DFT results

HISS predicts that Hf substituting for Zr (Hf_Zr) (8-fold site) in Zr5Pt3 (P6_3/mcm) (1 out of 20) has a density of states within about 0.4 eV of the Fermi level of 0.553 states/eV per atom.

PET-OMat-S (machine-learned potential) predicts that Co3Ni3Cu10 (Cmmm) has a volume of 11.4 Å³ per atom.

HISS predicts that the (11-20) surface of RuTlTeO6 (P312) (10.5 Å thick layer) has a computed band gap of 0.34 eV.

MACE-MPA-0 (machine-learned potential) predicts that the (100) surface of Nb2CN (Imm2) (7.4 Å thick layer) has a surface energy of 2.14 J/m².

LDA predicts that Bi substituting for Sb in CsRbCd2Sb2 (P-3m1) (1 in 8) (remark: doubtful: it includes the strain energy of another functional's geometry) has a substitution energy of 0.22 eV.

r²SCAN+rVV10 gives Al substituting for Ir (Al_Ir) in L10 VIr (P4/mmm) (1 out of 16) a substitution energy of -0.05 eV.

PBEsol gives Sn2Ge2BSi7 (P1) (dopants on nearby sites) (remark: doubtful: the reference from which the result counts may be unsound) an interaction energy of the pair (negative for attraction) of 0.773 eV.

r²SCAN predicts that the (010) surface of Cs2BaI4 (C2/m) (12.7 Å thick layer) has a surface energy of 0.23 J/m².

r²SCAN gives Nb substituting for Ti in Ti3Rh2In3 (P-62m) (1 in 9) a density of states within about 0.4 eV of the Fermi level of 0.608 states/eV per atom.

PBE0@PBE gives the (001) surface of GeSiO4 (P-421m) (16.8 Å film) an electron affinity of 4.38 eV.

r²SCAN predicts that the (101) surface of Sc5Cu4Al (P4/mmm) (12.6 Å thick layer) has a mean distance to the nearest neighbour of 2.725 Å, a distance between the film's outermost nuclei of 11.84 Å and a shortest distance between two atoms of 2.525 Å.

r²SCAN gives Ba substituting for Ca (Ba_Ca) in Ca2Ni4InSb3 (C222) (1 out of 6) a lattice constant a of 6.203 Å, a lattice constant b of 6.210 Å, a lattice constant c of 10.31 Å, a mean distance from the doped site to its 16 nearest neighbours of 3.409 Å and a change in volume per atom of 2.064 %.

PET-OMat-S (machine-learned potential) gives Zr3Rh2NiGa3 (P-62m) a volume of 16.8 Å³ per atom.

rev-vdW-DF2 predicts that HgHfTiAg (Cmm2) has a density of states within about 0.4 eV of the Fermi level of 0.586 states/eV per atom.

r²SCAN+D3(BJ)-ATM+SOC gives a neutral Ca antisite on the Ga site (Ca_Ga) (site 2 of 3) in Ca2Cu3ZnGa4 (P-4m2) (supercell size: 30 atoms) a density of states within about 0.4 eV of the Fermi level of 0.393 states/eV per atom.

r²SCAN gives Mn2FePdCo2 (P4mm) a lattice constant a of 2.919 Å, a lattice constant c of 8.966 Å, a density of 8.480 g/cm³, a mean distance to the nearest neighbour of 2.491 Å and a mean distance from Co to its 12 nearest neighbours of 2.636 Å.

rVV10 gives a 2D sheet of TaWS3Se (Cm) (2 layers thick) a cleavage energy of 0.50 J/m².

HSE06 predicts that Sc8Se7N (Fmmm) (dopants on nearby sites) has a density of states within about 0.4 eV of the Fermi level of 0.455 states/eV per atom.

r²SCAN+rVV10 predicts that the (10-10) surface of Hf2Ni4ZnAl (P-3m1) (10.5 Å thick layer) has a density of states within about 0.2 eV of the Fermi level of 0.540 states/eV per atom.

TM gives a neutral Pd vacancy (11-fold site) in CaPd6As4 (P-6m2) (33-atom cell, from the pure elements) (remark: doubtful: it includes the strain energy of another functional's geometry) a formation energy of 1.27 eV.

r²SCAN predicts that Sr substituting for Ba in BaZn2GeSi (I4mm) (1 in 5) has a density of states within about 0.4 eV of the Fermi level of 0.162 states/eV per atom.

GAM gives Ni substituting for Pt (Ni_Pt) (site 2 of 2) in FeRh5Pt4 (P4/mmm) (doped with 12.5% nickel) (remark: not the ground state) a density of states within about 0.4 eV of the Fermi level of 1.303 states/eV per atom, a spin polarisation near the Fermi level of -20.86 %, a net spin moment of the cell of 21.39 μB and a largest spin moment on one atom of 3.232 μB.

r²SCAN+SOC gives the (110) surface of Ta3MoSi2 (Fmm2) (4.3 Å thick layer) a density of states within about 0.2 eV of the Fermi level of 0.639 states/eV per atom.

DD-RSH-CAM gives N substituting for O (site 3 of 4) in SnGe3O8 (Pmmm) (1 in 32) a computed widest gap near the Fermi level of 4.648 eV, a computed gap between filled and empty levels of 4.648 eV, a net spin moment of the cell of 1 μB and a largest spin moment on one atom of 0.733 μB.